1. MgZr5Zn3 (P6_3/mcm, no. 193): r²SCAN resistivity times mean free path along worst axis 60.8 ×10⁻¹⁶ Ω m²
2. Mg6Au5As (Immm, no. 71): r²SCAN resistivity times mean free path along worst axis 16.5 ×10⁻¹⁶ Ω m²
3. Li2CeFeH8 (P2/m, no. 10): r²SCAN resistivity times mean free path along worst axis 803 ×10⁻¹⁶ Ω m², spin polarisation of current 100 %
4. Ca4NiSn8 (Pmm2, no. 25): r²SCAN resistivity times mean free path along worst axis 38.9 ×10⁻¹⁶ Ω m²
5. Mg2Ag7Sn2 (C2/m): r²SCAN resistivity times mean free path along worst axis 20.4 ×10⁻¹⁶ Ω m²
6. ZrIr6Si4 (P-6m2, no. 187): r²SCAN resistivity times mean free path along worst axis 24.0 ×10⁻¹⁶ Ω m²
7. PuCoAl (Amm2, no. 38): r²SCAN resistivity times mean free path along worst axis 59.2 ×10⁻¹⁶ Ω m²
8. ScFe3B2 (P6/mmm, no. 191): r²SCAN resistivity times mean free path along worst axis 26.0 ×10⁻¹⁶ Ω m², spin polarisation of current 33 %